Computed values

O/NiSi2(111) (fluorite, Si-terminated, 8.0 O atoms/nm², random deposition + anneal), mean of 2 samples, cut with its top layer 0.78 Å above the next (Ni) layer, 151 Å² surface cell by r²SCAN -> average Ni-O bonding distance, added atoms to substrate atoms 2.07 angstrom, average Si-O bonding distance, added atoms to substrate atoms 1.66 angstrom